With r2SCAN+rVV10, we obtain for Sr2GeTcO6 (P4/mcc) a density ρ of 6.30 g/cm^3, an energy above the convex hull of competing phases of 35 meV/atom and a crystal binding energy relative to isolated atoms of 5.66 eV atom⁻¹.
With DFT-PBEsol, we obtain for CaFe2AsP (P4/mmm) a density ρ of 5.78 g/cm^3 and a DOS at EF of 0.44 per eV per atom.
Calculations on YCu3Te3 (R-3) with DFT (r2SCAN) yield a density ρ of 6.58 g/cm^3, an energy above the convex hull of competing phases of 36 meV/atom and a crystal binding energy relative to isolated atoms of 3.84 eV atom⁻¹. Experiment gives YCu3Te3 (trigonal, P-3) a density of 6.4 g/cm³ (directly measured, not X-ray).
Calculations on LaRhP (I4_1md) with DFT (r2SCAN) yield a density ρ of 7.35 g/cm^3 and a DOS at EF of 0.53 per eV per atom.
Calculations on RbSbAsF7 (P1) with r2SCAN+D3 yield a density ρ of 3.96 g/cm^3.
Calculations on ordered In0.5Al0.5Te (I4/mcm) with r2SCAN+rVV10 yield a density ρ of 5.44 g/cm^3, an energy above the convex hull of competing phases of -9 meV/atom and a crystal binding energy relative to isolated atoms of 3.30 eV atom⁻¹.
With DFT (r2SCAN), we obtain for Hg4SO4 (P1) a density ρ of 8.22 g/cm^3, an energy above the convex hull of competing phases of 32 meV/atom and a crystal binding energy relative to isolated atoms of 2.58 eV atom⁻¹.
With r2SCAN+rVV10, we obtain for LaCuZnAs2 (P3m1) a density ρ of 6.64 g/cm^3, an energy above the convex hull of competing phases of 7 meV/atom and a crystal binding energy relative to isolated atoms of 4.08 eV atom⁻¹.
Calculations on MgCoGa2 (C2/m) with DFT (r2SCAN) yield a density ρ of 6.17 g/cm^3, an energy above the convex hull of competing phases of 168 meV/atom, a crystal binding energy relative to isolated atoms of 3.05 eV atom⁻¹ and a DOS at EF of 0.39 per eV per atom.
With DFT-PBE, we obtain for LiBaSb (P63/mmc) a density ρ of 4.58 g/cm^3, an energy above the convex hull of competing phases of -89 meV/atom and a crystal binding energy relative to isolated atoms of 3.03 eV atom⁻¹.
With DFT (r2SCAN), we obtain for CuCr2S3Cl (R-3m) a density ρ of 3.96 g/cm^3, an energy above the convex hull of competing phases of 19 meV/atom and a crystal binding energy relative to isolated atoms of 3.97 eV atom⁻¹.
With r2SCAN+U, we obtain for magnesium dimolybdate (MgMo2O7) (R-3m) a density ρ of 2.61 g/cm^3 and an energy above the convex hull of competing phases of 22 meV/atom.
Calculations on CaFe3O5 (Cmcm) with r2SCAN+U yield a density ρ of 4.95 g/cm^3 and an energy above the convex hull of competing phases of -4 meV/atom.
Calculations on Na3Mn2Sb2As2 (P4mm) with DFT-PBE yield a density ρ of 4.27 g/cm^3, an energy above the convex hull of competing phases of 94 meV/atom, a crystal binding energy relative to isolated atoms of 2.74 eV atom⁻¹ and a DOS at EF of 0.33 per eV per atom.
Calculations on YMn6GaGe5 (P-6m2) with DFT (r2SCAN) yield a density ρ of 7.10 g/cm^3, an energy above the convex hull of competing phases of 41 meV/atom, a crystal binding energy relative to isolated atoms of 3.81 eV atom⁻¹ and a DOS at EF of 0.55 per eV per atom.
With DFT (r2SCAN), we obtain for Fe4Co3As (Im-3m) a density ρ of 8.39 g/cm^3, an energy above the convex hull of competing phases of 194 meV/atom, a crystal binding energy relative to isolated atoms of 4.48 eV atom⁻¹ and a DOS at EF of 0.72 per eV per atom.